Formula & System & Theory & Remark & Result \\
\hline
interstitial H near the a-HfO2/a-SiO2 interface & host a-HfO2, depth from interface 1: 0.1 Å, bonded neighbors: 1 O at q = +1, 1 Si at q = -1 & TASK & one site in one model; a metastable level in HSE06; includes a wider rearrangement of the stack; the H stays a proton, with its electrons on the stack's own atoms; not converged with the cell's size; the same calculation in HSE06 missed its lab check & thermodynamic transition level ε(0/-1) relative to the valence band maximum of amorphous HfO2 1.35 eV \\
V_O near the a-HfO2/a-Al2O3 interface & 0.1 Å from interface 1 on the amorphous Al2O3 side & DFT-r2SCAN & one site in one model; the glass itself may hold the carrier; a lower structure may be missing; the same calculation in HSE06 missed its lab check & thermodynamic transition level ε(+2/0) relative to the valence band maximum of amorphous HfO2 3.76 eV \\